Calculated properties

Q: What does r²SCAN give for P-for-Ni substitution at the Σ5 (210)[001] STGB of fluorite NiSi2 (X_Ni substitutional at the GB, distance to GB plane 2.6 Å, one X atom per 1.30 nm²) (remark: not checked against measurements; a lower, rearranged form isn't counted)?
A: The solute binding energy relative to a substitutional site in bulk NiSi2, negative if bound is -0.81 eV.